Computed values

Task: estimate the r2SCAN+rVV10 result for Y₂GeCl₂ (space group #164).
Answer: magnetization M 0.00 μB/atom

Q: What does DFT-r2SCAN give for YC₂ (yttrium dicarbide) (space group #12)?
A: The magnetization M is 0.00 μB/atom.